Calculated properties

crystal, system, theory, remark, result
CH₃-functionalized a-SiO₂ with 4.1 Si-CH₃ sites per nm², "C atom (bonded to 3 H and Al; one of 3 alike) of intact adsorbed AlMe3, coverage 0.69 per nm²", HSE06 ΔSCF on r²SCAN+rVV10 geometries, "not checked against measurements; one small patch, and a learned potential made the glass; at best metastable, as a reacted form is lower", chemical shift of the carbon 1s binding energy relative to carbon bound to 3 H and Al in vapour-phase trimethylaluminium -1.85 eV
amorphous Al2O3 with 7.2 OH per nm², "C atom (bonded to 3 H and N; C-N 1.48 Å; one of 7 alike) of intact adsorbed Mo(NMe2)4, coverage 0.90 per nm²", r²SCAN ΔSCF on r²SCAN+rVV10 geometries, "not checked against measurements; one small patch, and a learned potential made the glass; the surface is metastable, as it has a lower form; at best metastable, as a reacted form is lower", core-level C 1s binding-energy shift (relative to C bonded to 3 H and N in gaseous Mo(NMe2)4) 0.13 eV; initial-state part of the C 1s shift (relative to C bonded to 3 H and N in gaseous Mo(NMe2)4) 0.90 eV; final-state (screening) part of the C 1s shift (relative to C bonded to 3 H and N in gaseous Mo(NMe2)4) -0.77 eV
hydroxylated (-111) surface of monoclinic HfO₂ with 2.3 terminal and 2.3 bridging OH groups per nm², "C atom (bonded to 2 H, O and C; one of 3 alike) of intact adsorbed (3-aminopropyl)triethoxysilane, coverage 0.76 per nm²", PBEsol ΔSCF on r²SCAN+rVV10 geometries, "not checked against measurements; partly dissociated, with a bond stretched by over 18%; a bond of the surface opens", "core-level C 1s binding-energy shift (relative to C bonded to 2 H, O and C in gaseous APTES) -0.78 eV"
clean (0001) surface of ruthenium, "C atom (in C8H8O2Ru; bonded to H, 2 C and Ru; one of 4 alike) of reacted tricarbonyl(1,3-cyclohexadiene)ruthenium (split into C8H8O2Ru (on Ru) and CO (on Ru)), coverage 0.99 per nm²", r²SCAN ΔSCF on r²SCAN+rVV10 geometries, "not checked against measurements; other products may be lower; a charge-transfer final state, so the main line may lie higher", "core-level C 1s binding-energy shift (relative to C bonded to H, 2 C and Ru in gaseous Ru(chd)(CO)3, 1.43, 1.51 and 2.22 Å from its heavy neighbours, after adding the adsorbate-free surface's work function) -1.10 eV; final-state (screening) part of the C 1s shift (relative to C bonded to H, 2 C and Ru in gaseous Ru(chd)(CO)3, 1.43, 1.51 and 2.22 Å from its heavy neighbours, after adding the adsorbate-free surface's work function) -1.97 eV"